Simulation summary

Q: What does revPBE give for MnFeB8 in P2/m?
A: The maximum atom-resolved spin moment is 0.557 Bohr magnetons.

Task: estimate the DFT (LDA) result for IrPdGeSi in Pm ((100) in-plane biaxial strain of -2.4%) (remark: doubtful).
Answer: energy difference ΔE with respect to the unstrained lattice 16.73 meV per atom

Q: What does DFT-PBEsol give for cadmium germanium phosphide chalcopyrite (-1.5% [100] uniaxial strain)?
A: The energy difference ΔE with respect to the unstrained lattice is 1.108 meV per atom and the axial stress under uniaxial loading (tensile positive) is -1.020 GPa.

Task: estimate the DFT-PBE result for CuCoO2 in P4/mmm (remark: not the ground state; doubtful).
Answer: density of states N(E) averaged over approximately EF ± 0.4 eV 1.124 states/eV per atom and maximum atom-resolved spin moment 2.256 Bohr magnetons